When a surface Zr atom (bonded to 6 O, and to C of the adsorbate; 1.4 Å below the adsorbate-free surface's top heavy atom) beside intact adsorbed Ru(EtCp)2 on bare monoclinic-phase ZrO₂ (1̄11) substrate (surface concentration Γ = 0.75 nm⁻²) is calculated with r²SCAN ΔSCF on r²SCAN+rVV10 geometries (remark: its lab check passed, but had no case like this; its calibration, in a metal, may not carry over; less sure for a transition metal in a compound), the EB(Zr 3d5/2) (adsorbate-free surface E_vac = 0, calibrated to one experimental line) is 186.73 eV.